DFT results

When gaseous SiFBr2I (name: dibromofluoroiodosilane) is calculated with r²SCAN-D4//ωB97X-D3(BJ) (remark: this method's mean absolute error is over its lab check's limit), the vertical ionization energy is 9.74 eV.

We ran r²SCAN+rVV10 on a near-interface Si dangling-bond defect backed by one Si and two O in SiO₂ on Si(110) (1.4 Å into the amorphous SiO2 from interface 1, total charge 0, reaction: Si-H + HF → Si-F + H2) (remark: one path at one site in one model; the products have a lower arrangement; not checked against measurements) and found that its reverse barrier is 2.06 eV and its reaction energy (final less initial state) is -0.61 eV.

When a pair of neutral Mg and Ca atoms in vacuum (lowest-energy state found, with respect to the isolated atoms) is calculated with scalar-relativistic CCSD(T) (remark: not checked against measurements), the interaction energy (0.4 Å apart) is 1122.0 eV, the interaction energy (0.45 Å apart) is 812.7 eV, the interaction energy (0.5 Å apart) is 597.4 eV, the interaction energy (0.6 Å apart) is 345.1 eV, the interaction energy (0.7 Å apart) is 217.4 eV and the interaction energy (0.8 Å apart) is 147.5 eV.

We ran r²SCAN+rVV10//rev-vdW-DF2 on the reaction Mo(acac)3* + H* → Mo(acac)2* + Hacac* on Mo(110) (Hacac: acetylacetone (enol), acac: acetylacetonate) (remark: the same calculation in rev-vdW-DF2 missed its lab check; the saddle is only one stage's, and another may be higher; a much lower path may exist; DFT didn't follow the whole path) and found that its activation barrier from the separately adsorbed reactants is 2.52 eV.